MgFeF4 [No. 65], neutral Vac(Fe), 24-atom host supercell, chemical potentials taken from the elemental phases / DFT-PBEsol (remark: doubtful) / defect formation energy 0.28 eV
In2GaAs3 [P3m1], neutral H interstitial, 24-atom cell, from the pure elements / revPBE (remark: doubtful: it includes the strain energy of another functional's geometry) / defect formation energy 1.54 eV
In2Ga3AlN6 [P3m1], neutral N vacancy (site 3 of 6), 48-atom cell, from the pure elements / RPBE (remark: doubtful: it includes the strain energy of another functional's geometry) / defect formation energy 1.97 eV
ordered Ge0.5Si2.5N4 [No. 6], neutral Vac(N) (site 8 of 8), 28-atom host supercell, chemical potentials taken from the elemental phases / DFT-PBEsol (remark: doubtful) / defect formation energy 5.64 eV
CdSnGe2Te2 [No. 160], neutral Vac(Te) (next to 3 Sn), 24-atom host supercell, chemical potentials taken from the elemental phases / PBE+D3(BJ) / defect formation energy 0.95 eV
Sc2TiSiO7 [No. 8], neutral Vac(O) (site 4 of 5), 33-atom host supercell, chemical potentials taken from the elemental phases / DFT-PBEsol / defect formation energy 6.14 eV
WMoSeTe3 [P3m1], neutral O interstitial, 24-atom cell, from the pure elements / DFT-PBE (remark: doubtful: it includes the strain energy of another functional's geometry) / defect formation energy 1.19 eV
ZrTi5N6 [C2/m], neutral N vacancy (next to 5 Ti and 1 Zr), 36-atom cell, from the pure elements / DFT-PBEsol / defect formation energy 2.80 eV
Zr4C3N [No. 221], neutral Vac(Zr) (next to 4 C and 2 N), 32-atom host supercell, chemical potentials taken from the elemental phases / r2SCAN+rVV10 (remark: doubtful: it includes the strain energy of another functional's geometry) / defect formation energy 7.29 eV
TiSnS3Se [P3m1], neutral Sn interstitial, 24-atom cell, from the pure elements / vdW-DF-cx (remark: doubtful: it includes the strain energy of another functional's geometry) / defect formation energy 0.41 eV
LiNbO3-type LiTaO3, neutral Li(Ta), 40-atom host supercell, chemical potentials taken from the elemental phases / DFT-PBE / defect formation energy 12.60 eV
ordered In0.8Al0.2As0.4Sb0.6 [No. 8], neutral Sb(As) (next to 3 Al and 1 In), 30-atom host supercell, chemical potentials taken from the elemental phases / SevenNet-0 (machine-learned potential) / defect formation energy 0.17 eV